DFT results

According to HSE06+D3, orthorhombic nitrogen (Cmcm) (4.5 GPa) has a lattice constant a of 4.213 Å, a lattice constant b of 5.373 Å, a lattice constant c of 5.159 Å, a density of 1.593 g/cm³, a mean distance to the nearest neighbour of 1.101 Å and a shortest distance from N to its first shell of neighbours of 1.101 Å. Experimentally, N2 (cubic, Pa-3) at ambient pressure has a density of 1.03 g/cm³.

At the r²SCAN level, triclinic HfTiZr₂O₂ (P1) (3 GPa) shows a lattice constant a of 5.978 Å, a lattice constant b of 5.981 Å, a lattice constant c of 6.332 Å, a density of 8.308 g/cm³, a mean distance to the nearest neighbour of 2.226 Å and a shortest distance from Zr to its first shell of neighbours of 2.243 Å.

According to GGA-PBEsol, hexagonal La₂PdNiSb₂ (P6̄m2) has a lattice constant a of 4.495 Å, a lattice constant c of 8.160 Å, a density of 7.984 g/cm³ and a mean distance to the nearest neighbour of 2.826 Å.

At the r²SCAN level, Al3Mo2Cu (P4/mmm) (-1% biaxial strain in the (001) plane) shows a lattice constant a of 3.249 Å, a lattice constant c of 8.301 Å, a density of 6.375 g/cm³, a mean distance to the nearest neighbour of 2.628 Å, a shortest distance from Mo to its first shell of neighbours of 2.531 Å and a longest distance from Mo to its first shell of neighbours of 2.885 Å.

At the GGA-PBEsol level, tetragonal PuPt₂Si₂ (P4/nmm) ((001) plane strained biaxially by +0.5%) (remark: not the ground state) shows a lattice constant a of 4.200 Å, a lattice constant c of 9.725 Å, a density of 13.37 g/cm³, a mean distance to the nearest neighbour of 2.560 Å, a shortest distance from Pu to its first shell of neighbours of 3.166 Å and a longest distance from Pu to its first shell of neighbours of 3.259 Å.

According to GGA-PBEsol, orthorhombic YCu (Cmcm) has a lattice constant a of 3.687 Å, a lattice constant b of 10.17 Å, a lattice constant c of 4.426 Å, a density of 6.101 g/cm³ and a mean distance to the nearest neighbour of 2.728 Å.

According to r²SCAN, ScTaNi4Ga2 (P-6m2) has a lattice constant a of 4.015 Å, a lattice constant c of 7.890 Å, a density of 9.048 g/cm³ and a mean distance to the nearest neighbour of 2.462 Å.

At the r2SCAN+D3(BJ) level, PdNb2S6 (C2/m) (at 2 GPa) shows a lattice constant a of 11.44 Å, a lattice constant b of 3.254 Å, a lattice constant c of 9.782 Å, a density of 4.851 g/cm³, a mean distance to the nearest neighbour of 2.391 Å and a shortest distance from S to its first shell of neighbours of 2.319 Å.

At the GGA-PBEsol level, tetragonal Rh₅Ni₂ (I4/mmm) shows a lattice constant a of 2.657 Å, a lattice constant c of 25.10 Å, a density of 11.85 g/cm³, a mean distance to the nearest neighbour of 2.561 Å, a shortest distance from Rh to its first shell of neighbours of 2.545 Å and a longest distance from Rh to its first shell of neighbours of 2.675 Å.

At the r²SCAN level, TiNb11 (Immm) (at 8 GPa) shows a lattice constant a of 4.609 Å, a lattice constant b of 9.177 Å, a lattice constant c of 9.725 Å, a density of 8.638 g/cm³, a mean distance to the nearest neighbour of 2.788 Å and a shortest distance from Ti to its first shell of neighbours of 2.818 Å.

At the GGA-PBEsol level, tetragonal Mn₅Ga₂Ge (I4̄m2) ((001) plane strained biaxially by +2%) (remark: not the ground state; doubtful) shows a lattice constant a of 3.788 Å.

At the rev-vdW-DF2 level, P4SeO7 (P-1) (at 6 GPa) shows a lattice constant a of 6.128 Å, a lattice constant b of 6.792 Å, a lattice constant c of 7.603 Å, a density of 3.437 g/cm³, a mean distance to the nearest neighbour of 1.621 Å and a shortest distance from O to its first shell of neighbours of 1.464 Å.